Computed values

tetragonal Co3Ga2 (P4/mmm) was studied in PBEsol (remark: doubtful), where its density of states within about 0.2 eV of the Fermi energy equals 0.766 states/eV per atom and its spin polarization ratio near the Fermi energy equals -28.32 %.
Within r²SCAN, monoclinic Ni4Pd (C2/m) is found to have a density of states within about 0.2 eV of the Fermi energy of 1.294 states/eV per atom, a spin polarization ratio near the Fermi energy of -78.78 % and a maximum site-projected spin moment of 0.801 μ_B.
Within r2SCAN+SOC, orthorhombic Al4Cu2Ir (Cmmm) (at 4.5 GPa) is found to have a density of states within about 0.2 eV of the Fermi energy of 0.222 states/eV per atom.
rhombohedral AlCu4Ni2 (R3m) was studied in HSE06, where its density of states within about 0.2 eV of the Fermi energy equals 0.271 states/eV per atom and its maximum site-projected spin moment equals 1.095 μ_B.